Computed values

1. CdInAsS (R3m), (11-20) slab, CdInAsS-terminated, with CdInAsS beneath: r2SCAN+rVV10 surface energy 0.60 J/m²
2. Mg3TeO6 (R-3), interstitial O, in the growth that favours it most: r2SCAN with HSE06 band edges formation energy with Fermi level in mid gap 3.38 eV
3. AcCl₃ (P6₃/m), S_{Cl}: r2SCAN+rVV10 with HSE06 band edges zero phonon line (electron capture at charge 0) 3.82 eV, relaxation energy (electron capture at charge 0) 0.98 eV, mean phonon energy (electron capture at charge 0) 18 meV, lower bound on the Huang Rhys factor (electron capture at charge 0) 52.8, classical barrier to nonradiative capture (electron capture at charge 0) 2.07 eV, emission peak if radiative (electron capture at charge 0) 2.84 eV
4. Y₃Cu₄Ge₄ (Immm), Co at infinite dilution: r²SCAN (remark: it replaces Cu; with a chemical potential of -0.33 eV for the replaced atom) heat of solution from its element 0.01 eV
5. FeNiP₆ (C2/m), (100) slab, P-terminated, with 2 P beneath: r²SCAN surface energy 1.35 J/m²
6. MgHgZn₂Se₄ (I-42m), V_{Zn}: r2SCAN+rVV10 with HSE06 band edges (remark: further charges may be stable) zero phonon line (electron capture at charge -1) 1.09 eV, relaxation energy (electron capture at charge -1) 0.45 eV, mean phonon energy (electron capture at charge -1) 19 meV, lower bound on the Huang Rhys factor (electron capture at charge -1) 24.2, classical barrier to nonradiative capture (electron capture at charge -1) 0.22 eV, emission peak if radiative (electron capture at charge -1) 0.63 eV
7. Sn₃Ge (P-4m2), (100) slab, terminated by a half layer of SnGe, with 2 Sn beneath: r²SCAN tensile surface stress averaged over directions 0.4 N/m
8. Sr2AlGeP (P21/m), Al vacancy, in the growth that favours it most: r2SCAN+rVV10 with HSE06 band edges formation energy with Fermi level in mid gap 1.26 eV
9. rock-salt TiC, neutral V_{C}, C-rich growth conditions: r²SCAN formation energy 0.71 eV
10. NaAu(IO₃)₄ (P1), Na_{Au}, chemical potential limit: equilibrium with host decomposition phases: r2SCAN with HSE06 band edges (remark: further charges may be stable) formation energy with Fermi level at valence band top (charge 0) 1.51 eV, formation energy with Fermi level at valence band top (charge -1) 3.63 eV, formation energy with Fermi level at valence band top (charge -2) 5.41 eV
11. Ba2SrAs4 (Fdd2), interstitial H, in the growth that favours it most: r2SCAN+rVV10 with HSE06 band edges (remark: further charges may be stable) formation energy with Fermi level at valence band top (charge +1) 0.47 eV, formation energy with Fermi level at valence band top (charge -1) 1.94 eV
12. diamond-cubic Ge (Fd-3m), Sb on Ge's site next to a vacancy of Ge: HSE (remark: shallow levels aren't counted) highest stable charge 0 e, lowest stable charge -3 e
13. Ba₃Sr₄O₇ (Immm), F_{O}, 4j site at (0.5, 0, 0.07): HSE transition level above valence band (+1/0) 3.86 eV, transition level below conduction band (+1/0) 0.00 eV
14. Al0.5Ir0.5F3 (R-3c), random alloy: r²SCAN volume 11.3 Å³ per atom
15. Ba5Er2Al2ZrO13 (P63/mmc), (10-10) surface, ending in Al2O (out of Ba3Er2Al2O3) over half a plane of O, Ba3Er2O2 (out of Ba3Er2Al2O3) and 4 O: r²SCAN (remark: 4f levels left out) theoretical gap at face 1.96 eV
16. c-Si, Crᵢ–Ga_{Si} complex: r²SCAN transition level above valence band (+1/0) 0.11 eV
17. Ba2NiTeO6 (R-3m), (10-14) surface, ending in half a plane of Ba over O, from the bulk band edges: r2SCAN+U ionization energy 4.73 eV
18. Ca4GdO(BO3)3 (Cm), Ca and Gd on each other's sites, charge: 0: r²SCAN energy to exchange two nearby atoms 0.38 eV
19. Mg₃WO₆ (R-3), Oᵢ: r2SCAN with HSE06 band edges transition level above valence band (+2/+1) 0.86 eV, transition level below conduction band (+2/+1) 3.94 eV, transition level above valence band (+1/0) 1.41 eV, transition level below conduction band (+1/0) 3.40 eV, transition level above valence band (0/-2) 2.73 eV, transition level below conduction band (0/-2) 2.08 eV
20. Rb₃V₂Br₉ (P6₃/mmc), (10-11) slab, Br-terminated, with Rb beneath: r2SCAN+U+rVV10 surface energy 0.23 J/m²
21. SrCuP (P6₃/mmc), (10-11) slab, terminated by a half layer of Sr, with Cu beneath: r²SCAN tensile surface stress averaged over directions 0.1 N/m
22. HfP₂S₆ (R3): r2SCAN+rVV10 theoretical band gap 2.29 eV
23. In2O3 (Pbcn), interstitial O: r2SCAN with HSE06 band edges unpaired electrons (charge +2) 0.00, unpaired electrons (charge +1) 1, unpaired electrons (charge 0) 0.00
24. ZnGa₂O₄ (Imma), Ce_{Zn}: HSE (remark: further charges may be stable) transition level above valence band (+2/+1) 2.27 eV, transition level below conduction band (+2/+1) 1.09 eV
25. brownmillerite-type Sr₂In₂O₅, N_{O}, 4b position, fractional coordinates 0.25, 0.62, 0.39: r2SCAN with HSE06 band edges zero phonon line (electron capture at charge 0) 1.40 eV, relaxation energy (electron capture at charge 0) 0.85 eV, mean phonon energy (electron capture at charge 0) 45 meV, lower bound on the Huang Rhys factor (electron capture at charge 0) 18.9, classical barrier to nonradiative capture (electron capture at charge 0) 0.09 eV
26. HfZrMnRh (P4mm), (100) slab, HfZr-terminated, with MnRh beneath: r²SCAN work function 4.14 eV
27. half-Heusler TiPtGe (F-43m), (100) surface, ending in Pt over TiGe, from the bulk band edges: HSE electron affinity 3.66 eV
28. Sr₃AlP₃ (Cmce), Li_{Sr}, Wyckoff position 8f (0, 0.17, 0.15): r2SCAN+rVV10 with HSE06 band edges (remark: further charges may be stable) transition level above valence band (0/-1) 0.39 eV, transition level below conduction band (0/-1) 1.41 eV
29. beta-RbMnCl₃·2H₂O, (011) slab, Rb-terminated, with Cl beneath: r2SCAN+U tensile surface stress averaged over directions 0.2 N/m
30. BaIn (Cmcm), (001) slab, BaIn-terminated, with BaIn beneath: r²SCAN tensile surface stress averaged over directions 1.0 N/m
31. Sm2CoScO6 (P21/c), interstitial O, in the growth that favours it most: r2SCAN with HSE06 band edges (remark: further charges may be stable) formation energy with Fermi level at valence band top (charge 0) 2.75 eV, formation energy with Fermi level at valence band top (charge -1) 5.91 eV, formation energy with Fermi level at valence band top (charge -2) 8.94 eV
32. monoclinic HfO₂ (P2₁/c), Liᵢ–La_{Hf} complex: HSE (remark: some electrons of La_Hf–Li_i(-2) may be the host's own; some electrons of Li_i(-1) may be the host's own) binding energy (positive if they attract) (Fermi level at the conduction band's bottom) 0.01 eV